Crystal & Space group & System & Method & Remark & Result \\
\hline
MnPdGa$_{2}$ & P4/mmm & - & MS2 & not the ground state & mean density of states in a window of roughly ±0.2 eV centred on E$_{F}$ 0.354 states/eV per atom; Fermi-surface average of v$_{F}$ 5.139 10⁵ m/s; spin polarization near E$_{F}$ -30.36 %; maximum site-projected spin moment 2.379 Bohr magnetons \\
Pt$_{2}$Co$_{2}$GeSi$_{3}$ & Pm & - & GGA-PBEsol & - & enthalpy of formation -0.64 eV per atom \\
Ba$_{2}$Ru$_{2}$O$_{7}$ & Fd$\bar{3}$m & - & LDA & - & computed VBM–CBM gap 0.00 eV \\
Mn2GeCl6 & P-31m & - & rev-vdW-DF2 & - & enthalpy of formation -1.09 eV per atom \\
BiSe2 & C2/m & -2.4% uniaxial strain along [010] & HSE06+D3 & - & a-axis length 16.80 Å; unit cell dimension b 4.058 Å; c 12.23 Å; mass density 7.391 g/cm³; ⟨d$_{NN}$⟩ 2.589 Å; minimum first-shell coordination distance d$_{min}$ of Bi 2.708 Å \\
ZrNbTa2Ge2 & P4mm & - & PET-OMat-S (machine-learned potential) & - & bulk modulus B 161 GPa \\
C4H12CuN2O4 & P21/c & at 0.5 GPa & optB86b-vdW+U & doubtful & conduction-band effective mass 5.35 m_0 \\
CH$_{7}$In$_{3}$O & P$\bar{1}$ & - & rVV10 & without LO-TO splitting & top zone-centre optical mode 2063 cm^-1 \\
Hf$_{2}$ZrVMn$_{2}$Si$_{4}$ & Cm & +2.4% uniaxial strain along [010] & r²SCAN & doubtful: the average over energy may be far from the value at the Fermi level itself, and can even change the other way & mean density of states in a window of roughly ±0.2 eV centred on E$_{F}$ 0.626 states/eV per atom \\
Ag$_{8}$In$_{3}$Sn & R3m & +3% uniaxial strain along [0001], other dimensions held & HSE12 & - & computed VBM–CBM gap 0.00 eV \\
SiZrTi$_{2}$O$_{8}$ & P422 & - & HSE & doubtful: it includes the strain energy of another functional's geometry & enthalpy of formation -2.79 eV per atom \\
La$_{2}$MnRu$_{3}$As$_{4}$ & P$\bar{4}$m2 & - & SOGGA & - & net spin moment 0.30 μ_B/atom \\
Nb6Co7 & R-3m & on the lattice of Nb6Pd7 & HSE & - & computed VBM–CBM gap 0.00 eV \\
Ag$_{3}$AuHg$_{2}$O$_{8}$ & P$\bar{1}$ & -2% uniaxial strain along [100] & r²SCAN & - & energy difference ΔE with respect to the unstrained lattice 1.688 meV per atom; σ (uniaxial, tension positive) -1.923 GPa \\
Sc2RePt3Si4 & P-4m2 & - & MACE-MPA-0 (machine-learned potential) & - & elastic constant C$_{44}$ 36.49 GPa; Voigt-Reuss-Hill Poisson ratio ν$_{VRH}$ 0.390; polycrystalline longitudinal sound velocity 4.803 km s⁻¹; shear sound speed (polycrystalline) 2.036 km s⁻¹; Debye temperature from elastic constants 269.4 K \\
Ru$_{3}$CoNiAl$_{5}$ & P4mm & at 4 GPa & r2SCAN+rVV10 & - & mean density of states in a window of roughly ±0.2 eV centred on E$_{F}$ 0.498 states/eV per atom \\
tetradymite-type Sb2SeTe2 & R-3m & -2% biaxial strain in the (11-20) plane & PET-OMAD-S+D3(BJ) (machine-learned potential) & - & energy difference ΔE with respect to the unstrained lattice 5.450 meV per atom; average in-plane normal stress (+ tensile, − compressive) -1.691 GPa \\
W$_{2}$NiAg & Pmm2 & at 4 GPa & PBEsol+DMFT & - & maximum dynamically screened moment of a d shell in the paramagnetic state 0.085 Bohr magnetons; maximum short-time (τ = 0) d-shell moment 1.049 Bohr magnetons; quasiparticle mass enhancement 1.145 \\
MnC18N5H16O4 & P-1 & - & rVV10 & without LO-TO splitting & top zone-centre optical mode 3126 cm^-1 \\
ScGa2AlN4 & Pm & at 6 GPa & r²SCAN & doubtful & hole effective mass m$_{h}$* harmonically averaged over directions 1.124 m_0 \\
Nb$_{2}$Co$_{2}$GaBi & I$\bar{4}$2d & - & HSE & - & computed VBM–CBM gap 1.33 eV \\
MgPd$_{2}$Ag & Fm$\bar{3}$m & - & AM05 & - & mean atomic volume 15.5 Å³ per atom \\
MoNbS4 & Pmmn & - & r2SCAN+D3(BJ) & - & a-axis length 3.263 Å; unit cell dimension b 12.15 Å; c 5.654 Å; mass density 4.700 g/cm³; ⟨d$_{NN}$⟩ 2.418 Å \\
Zr$_{2}$Ti$_{2}$B$_{3}$ & C2/m & - & RPA@r2SCAN & - & enthalpy of formation -0.34 eV per atom \\